r²SCAN gives diffusion of the pair of substitutional S and a vacancy on Si sites along the Σ5 (310)[001] symmetric tilt grain boundary in fluorite CoSi2 (remark: not checked against measurements) a segregation energy relative to the same defect in bulk CoSi2 (negative = favourable) of -2.47 eV.